{"formula": "Si-H bond cleavage in Si(GeH3)F2-H (SiGe cluster model) by aqueous HF2⁻", "case": "microsolvated by 3 extra waters, 1 mol/L etchant, associative route", "xc": "r2SCAN-D4/SMD//B3LYP-D4", "remark": "this method missed its lab check; in ωB97M-V/SMD it lies below a neighboring minimum, so is no barrier from that side", "Gibbs energy of activation Δ‡G for TS1 measured from the isolated reactants (formation of the Si-F bond, 25 °C) [kJ mol⁻¹]": 21.0}
{"formula": "Si–Ge bond cleavage in Si(GeH3)F2-GeH3 (a cluster model of SiGe) by OH⁻ in aqueous solution", "case": "microsolvated by 3 extra waters, 1 mol/L etchant, associative route", "xc": "r2SCAN-D4/SMD//B3LYP-D4", "remark": "this method missed its lab check; in ωB97M-V/SMD it lies below a neighboring minimum, so is no barrier from that side", "G(TS1) − ΣG(isolated reactants) at 25 °C (Si–O bond formation and 2 H transfers) [kJ mol⁻¹]": 30.4}
{"formula": "aqueous cleavage of the Si-O bond of Si(OH)3-OH by water (helped by H3PO4)", "case": "microsolvated by 3 extra waters, 1 mol/L etchant, associative route", "xc": "ωB97M-V/SMD//B3LYP-D4", "remark": "this method missed its lab check; in ωB97M-V/SMD it lies below a neighboring minimum, so is no barrier from that side", "G(TS1) − ΣG(isolated reactants) at 25 °C (Si–O bond formation and 2 H transfers) [kJ mol⁻¹]": 77.7, "Gibbs free energy of the second transition state (H transfer) relative to the separated reactants at 25 °C [kJ mol⁻¹]": 76.3, "G(TS3, Si-O breaking) − ΣG(isolated reactants) at 25 °C [kJ mol⁻¹]": 66.4}
{"formula": "Ge-Si bond oxidation in an aqueous medium with H2O2 as the oxidizing agent (SiGe represented by a GeH2(SiH3)-SiH3 cluster)", "case": "3 additional explicit water molecules, 1 M etchant, stepwise oxidation", "xc": "DLPNO-CCSD(T)/CBS//B3LYP-D4 plus ωB97M-V/SMD solvation", "remark": "this method missed its lab check; in ωB97M-V/SMD it lies below a neighboring minimum, so is no barrier from that side", "G(TS1) − ΣG(isolated reactants) at 25 °C (Si–O bond formation and 2 H transfers) [kJ mol⁻¹]": 114.7}
{"formula": "aqueous cleavage of the Si-Si bond of SiH2-SiH2 in the ring SiH2(SiH2)5 (a cluster model of amorphous silicon) by water", "case": "associative reaction in pure water with 3 more waters included explicitly", "xc": "PBE0-D3(BJ)/SMD//B3LYP-D4", "remark": "this method missed its lab check; in ωB97M-V/SMD it lies below a neighboring minimum, so is no barrier from that side", "G(TS1) − ΣG(isolated reactants) at 25 °C (Si–O bond formation and 2 H transfers) [kJ mol⁻¹]": 107.2, "free energy at 25 °C of the third activated complex (2 hydrogen transfers) with the separated reactants taken as zero [kJ mol⁻¹]": 99.3}
{"formula": "reaction in which aqueous H2O2 oxidizes the silicon–silicon bond of the Si(GeH3)(SiH3)(OH)-SiH3 cluster model for SiGe", "case": "3 additional explicit water molecules, 1 M etchant, stepwise oxidation", "xc": "ωB97M-V/SMD//B3LYP-D4", "remark": "this method missed its lab check; in ωB97M-V/SMD it lies below a neighboring minimum, so is no barrier from that side", "free energy of TS1 (Si–O formation with H transfer) relative to the isolated reactants at 25 °C [kJ mol⁻¹]": 73.5}
{"formula": "F⁻-mediated splitting of Sn(OH)3-OSn(OH)3 (SnO2 model cluster) at its Sn–O bond under aqueous conditions", "case": "1 further explicit water, etchant at 1 mol/L, a path on which the metal first binds the new group", "xc": "PBE0-D3(BJ)/SMD//B3LYP-D4", "remark": "this method missed its lab check; in ωB97M-V/SMD it lies below a neighboring minimum, so is no barrier from that side; includes the metal's uptake of water; the metal may hold too few waters; with so few waters the separated reactants lie too high, so the etchant seems too reactive; forms with a further bridge, which can be much lower, were left out", "free energy of TS1 (Sn–F formation with H transfer) relative to the isolated reactants at 25 °C [kJ mol⁻¹]": -46.2}
{"formula": "Si–H bond scission by NH3(aq) in the SiH(SiH3)2–H cluster model of Si", "case": "adduct-free direct pathway, 1 M etchant, 3 added explicit waters", "xc": "DLPNO-CCSD(T)/CBS//B3LYP-D4 plus ωB97M-V/SMD solvation", "remark": "this method missed its lab check; no saddle was found, so a constrained structure stands in for it", "G_rel of the first TS (Si-N forming, Si-H breaking) at 25 °C, referenced to the free reactants [kJ mol⁻¹]": 178.3}